According to HSE06, substitutional defect La_W in an unsupported 2H-WS₂ sheet one monolayer thick (remark: a further charge may be stable; a charge is only barely stable) has a most stable charge with Fermi level in mid gap of -1 e, a highest stable charge of 1 e and a lowest stable charge of -2 e.
At the rev-vdW-DF2 level, Hf_Mo with an adjacent S vacancy in freestanding single-layer 2H-MoS₂ shows a most stable charge with Fermi level in mid gap of -1 e.
According to dielectric-dependent range-separated hybrid r²SCAN, Cr on W's site beside O on Se's site in free-standing monolayer 2H-WSe2 has a most stable charge with Fermi level in mid gap of 0.00 e, a highest stable charge of 0.00 e and a lowest stable charge of -1 e.
At the r²SCAN+rVV10 level, substitutional defect Sn_Mo in an unsupported 2H-MoSe₂ sheet one monolayer thick shows a most stable charge with Fermi level in mid gap of 0.00 e.
According to HSE06, substitutional defect Sn_Te in an unsupported 2H-MoTe₂ sheet one monolayer thick (remark: a charge is only barely stable) has a most stable charge with Fermi level in mid gap of 0.00 e, a highest stable charge of 1 e and a lowest stable charge of -1 e.